pristine Mo(110), band of the antisymmetric deformation of CH3 bonded to C (one mode per cell) at the reacting site before the step Et* → CH2=CH2* + H* (earlier: Et is adsorbed alone), cell area 1.1 nm² / PBEsol (remark: such values missed their lab check in r2SCAN+rVV10) / harmonic frequency 1254 cm⁻¹
MgO in Fm-3m, B on Mg's site next to Sc on Mg's site, charge +2, Cs symmetry, local vibrational mode: the 3rd highest of 4, mostly of atoms other than the defect's B / PBEsol at r²SCAN's lattice (remark: its lab check passed, but had no case like this) / harmonic vibrational frequency 842 cm⁻¹
OH/H-terminated AlN(10-10) (one OH on each surface Al, one H on each surface N), band of the bend of NH bonded to three Al (mixed with the bend of OH bonded to Al and Mo; the 2nd highest in wavenumber of 3 such; 2 modes per cell) at the reacting site after the step O-H* + MoO2Cl2 → O-MoO2Cl* + HCl, cell area 0.9 nm² / r²SCAN+rVV10 (remark: the product may have lower forms) / intensity-weighted band centre (harmonic) 955 cm⁻¹
pristine Al(111), band of the antisymmetric Si-C stretch of CH3 bonded to Si (mixed with the rock of CH3 bonded to Si; 2 modes per cell) at the reacting site before the step SiMe3* → SiMe2* + Me* (earlier: SiMe3(NMe2) dissociates at its bond to NMe2), cell area 1.1 nm² / r²SCAN+rVV10 (remark: such values missed their lab check in r2SCAN+rVV10) / intensity-weighted band centre (harmonic) 675 cm⁻¹
hydroxylated m-HfO2(-111) (2.3 terminal OH and 2.3 μ-OH per nm²), band of the bend of OH bonded to two Hf (mixed with the bend of CH bonded to two C and Ru; the 2nd highest in wavenumber of 4 such; one mode per cell) at the reacting site after the step O-H* + RuCp2 → O-Ru(C5H5)* + CpH, cell area 1.3 nm² / r²SCAN+rVV10 (remark: such values missed their lab check in r2SCAN+rVV10; the product may have lower forms) / harmonic frequency 904 cm⁻¹ / ω_harm (D in place of H) 659 cm⁻¹
amorphous SiO2 surface model (OH coverage = 4.1 nm⁻²), band of the bend of OH bonded to Si (mixed with the motion of the slab's own bonds; one mode per cell) at the reacting site after the step O-H* + (O)2HfCl2* → (O)3HfCl* + HCl (earlier: HfCl4 binds at O-H and loses Cl as HCl, then the grafted group loses Cl as HCl to another O-H), cell area 1.5 nm² / PBEsol (remark: such values missed their lab check in r2SCAN+rVV10; one small patch, and a learned potential made the glass; the product may have lower forms; less sure, as it couples to atoms that were held) / harmonic frequency 819 cm⁻¹
pristine Cu(111), band of the skeletal bend at CH bonded to two C and Ru (mixed with the antisymmetric Ru-C stretch of CH bonded to two C and Ru; 2 modes per cell) at the reacting site after the step RuCp2 → Ru(C5H5)* + C5H5*, cell area 0.9 nm² / rev-vdW-DF2 (remark: such values missed their lab check in r2SCAN+rVV10; the product may have lower forms) / intensity-weighted band centre (harmonic) 541 cm⁻¹
wurtzite ZnO in P63mc, Ag on Zn's site next to interstitial Li, charge 0, Cs symmetry, local vibrational mode: the highest of 6 / r²SCAN (remark: its lab check passed, but had no case like this) / harmonic vibrational frequency 742 cm⁻¹ / harmonic frequency with ⁶Li replacing ⁷Li at the defect's Li site 786 cm⁻¹
wurtzite gallium(III) nitride in P6_3mc, #186, vacancy–sulfur complex (VN–SN), charge +1, C1 symmetry, local vibrational mode: the 2nd highest of 3, in a phonon gap / RPBE at r²SCAN's lattice (remark: its lab check passed, but had no case like this) / harmonic vibrational frequency 383 cm⁻¹
β-Si3N4(0001) with surface densities of 6.0 nm⁻² for NH2 and 6.0 nm⁻² for NH, band of the Hf-N stretch of NH2 bonded to Hf (one mode per cell) at the reacting site after the step N-Hf(NH2)(NMe2)2* + NH3 → N-Hf(NH2)2(NMe2)* + HNMe2 (earlier: Hf(NMe2)4 binds at N-H and loses NMe2 as HNMe2, then NH3 replaces the grafted group's NMe2 with NH2, releasing HNMe2), cell area 1.5 nm² / r²SCAN+rVV10 (remark: such values missed their lab check in r2SCAN+rVV10; the product may have lower forms; less sure, as it couples to atoms that were held) / harmonic frequency 507 cm⁻¹
HfZrO4 in Pc, La on Zr's site next to interstitial H, polar orthorhombic phase, Hf and Zr in alternate (001) planes, charge 0, C1 symmetry, local vibrational mode: the highest of 2, mainly a stretch of O-H / RPBE at r²SCAN's lattice / harmonic vibrational frequency 3501 cm⁻¹
clean Si(001)-2×1, band of the antisymmetric Ge-H stretch of GeH2 bonded to Ge (mixed with the antisymmetric Ge-H stretch of GeH2 bonded to two Ge; one mode per cell) at the reacting site after the step Ge2H6(g) → Ge2H5* + H* (at the two atoms of one dimer (bare Ge and bare Ge)), 2.4 nm² cell / r²SCAN+rVV10 (remark: the product may have lower forms) / harmonic frequency 2139 cm⁻¹ / band position with Morse anharmonic correction 2059 cm⁻¹ / ω_harm (D in place of H) 1525 cm⁻¹